CaB5O8(OH)·H2O (space group P2_1/c, No. 14) was studied in r2SCAN+rVV10, where its stiffness matrix element C11 equals 168 GPa, its stiffness matrix element C12 equals 9.0 GPa, its stiffness matrix element C13 equals 43.4 GPa, its stiffness matrix element C22 equals 70.2 GPa, its stiffness matrix element C23 equals 13.4 GPa and its stiffness matrix element C33 equals 157 GPa.

B2 FeCo (space group Pm-3m, No. 221) was studied in r2SCAN meta-GGA, where its real relative permittivity (n² − k²) at 633 nm equals -0.85 and its Im(ε) at 633 nm equals 19.

the Eu-Ag compound Eu3Ag2 (space group P4/mbm, No. 127) was studied in r2SCAN meta-GGA, where its interband contribution to ε2 at 0.5 eV equals 60, its interband contribution to ε2 at 0.75 eV equals 49, its interband contribution to ε2 at 1 eV equals 31, its interband contribution to ε2 at 1.25 eV equals 24, its interband contribution to ε2 at 1.5 eV equals 19 and its interband contribution to ε2 at 2 eV equals 11.

NiMn2I6 (space group C2/m) was studied in r2SCAN+U+rVV10, where its nickel electric field gradient (Vzz) equals 0.23 ×10²¹ V/m², its asymmetry parameter of the electric field gradient at Ni equals 0.69, its magnitude of CQ(Ni) equals 0.911 MHz, its maximum nickel nuclear quadrupole resonance (NQR) frequency equals 0.490 MHz, its manganese electric field gradient (Vzz) equals -0.25 ×10²¹ V/m² and its asymmetry parameter of the electric field gradient at Mn equals 0.15.

Within r2SCAN+rVV10, Bi3Te (bismuth telluride) (space group Pmmn, No. 59) is found to have an E_f of 0.0 eV atom⁻¹.

the Y-Pd-Al compound YPd2Al (space group P6_3/mmc, No. 194) was studied in r2SCAN meta-GGA, where its wavelength of the dip in R(λ) equals 490 nm and its reflectance at the dip equals 27 %.

Within r2SCAN+rVV10, Co2MnTe3 (cobalt manganese telluride) (space group P2_1/m, No. 11) is found to have an E_f of -0.2 eV atom⁻¹.

Ba5Ir2O9 (barium iridium oxide) (space group P321, No. 150) was studied in r2SCAN meta-GGA, where its mean Ba Bader volume equals 23.8 Å³, its mean Ir Bader volume equals 11.8 Å³ and its mean O Bader volume equals 13.7 Å³.

Within r2SCAN meta-GGA, the La-Rh-Ag compound La4RhAg (space group F-43m, No. 216) is found to have a bare plasma frequency ωpl of 1.22 eV, a root mean square (RMS) electron velocity on the Fermi surface of 1.22 ×10⁵ m/s and a ρ0λ product of 44.8 ×10⁻¹⁶ Ω m².

Within r2SCAN+rVV10 shifted to the HSE06 gap, PO2F (phosphorus dioxide fluoride) (space group P2_12_12_1, No. 19) is found to have a threshold energy for direct absorption of 1 per micrometer of 7.89 eV, a calculated absorption onset relative to the band gap of 0.19 eV, a threshold energy for direct absorption of 10 per micrometer of 9.26 eV, a linear absorption coefficient (direct transitions, 589 nm) of 0.00 per μm and a η_max of an ideal 0.5 μm thick solar cell (direct transitions only) of 0.0 %.

Within r2SCAN meta-GGA, the La-Pd-Ga compound La3Pd4Ga2 (space group C2/m, No. 12) is found to have a real relative permittivity (n² − k²) at 633 nm of -5.5 and an Im(ε) at 633 nm of 13.

Within r2SCAN+rVV10, 119Sn Mössbauer spectroscopy of SnTaTe2 (tin tantalum telluride) (space group P-6m2, No. 187) is found to have a Sn Mössbauer isomer shift with respect to CaSnO3 or SnO2 of 3.16 mm/s, a ΔEQ(Sn) of -0.92 mm/s, a tin electric field gradient (Vzz) of 11.1 ×10²¹ V/m² and an asymmetry parameter of the electric field gradient at Sn of 0.00.

Within r2SCAN meta-GGA, the Ti-Co compound TiCo5 (space group Cmmm, No. 65) is found to have a N(EF) of 0.64 per eV per atom.

Within r2SCAN meta-GGA, ordered CaZr0.25Ti0.75SiO5 (space group P-1, No. 2) is found to have a per-atom electron population of the occupied Zr(4d) states of 1.7, a centre of gravity of the occupied Zr 4d states with respect to the top of the valence band of -3.12 eV, a per-atom electron population of the occupied Ti(3d) states of 1.9, a centre of gravity of the occupied Ti 3d states with respect to the top of the valence band of -2.97 eV, a per-atom electron population of the occupied Si(3p) states of 0.9 and a centre of gravity of the occupied Si 3p states with respect to the top of the valence band of -3.97 eV.

Within r2SCAN+rVV10, CuZnMnSnSe4 (space group I-4, No. 82) is found to have a bulk modulus divided by modulus of rigidity of 4.85, a P-wave velocity VP of 3.71 km s⁻¹, a transverse wave speed cT of 1.49 km s⁻¹, a vm of 1.69 km s⁻¹, a θ_Debye of 173 K and a minimum phonon thermal conductivity of 0.44 W/(m K).

C2H14F2Fe2N2O10S2 (space group P-1, No. 2) was studied in r2SCAN+U+rVV10, where its G-modulus equals 18.7 GPa, its E-modulus equals 48.5 GPa, its Poisson's ratio equals 0.30, its density ρ equals 2.46 g/cm3, its bulk modulus equals 38.1 GPa and its elastic anisotropy index Aᵁ equals 1.0.